Calculated properties

Fe8Co2Ga (C2/m) | r²SCAN | V/N: 12 Å^3/atom
Rb2SiS3 (C2/m) | r2SCAN+rVV10 | magnetic moment per atom: 0.0 μB/atom
zincospiroffite (Zn2Te3O8) | derived from HSE06, and from the study of self-trapping (r2SCAN, with the carrier's self-interaction removed), with any spin-orbit correction | theoretical electron polaron level relative to the valence band maximum, with any spin-orbit correction to E_g: 2.00 eV
ordered In0.75Al0.25P (P-43m), interstitial calcium | the study of a defect (r2SCAN, against HSE06's band edges) | defect formation energy E_f (E_F at midgap, most favorable chemical potentials): 2.56 eV | midgap interstitial formation energy E_form relative to the elemental phase: 0.18 eV
CoSn(BO3)2 (R-3) | r2SCAN+U | V/N: 10 Å^3/atom
PN9S (P21/c), (100) surface | r2SCAN+rVV10 | E_vac − E_VBM: 6.9 eV
Sr3Ga3Ge2SbO14 (P321) | r²SCAN | density ρ: 5.13 g/cc | E_compound − E_competing phases: -37 meV per atom | cohesive energy: 5.16 eV per atom
Ti3Pd5 (P4/mmm) | r²SCAN | ΔE_f: -0.6 eV per atom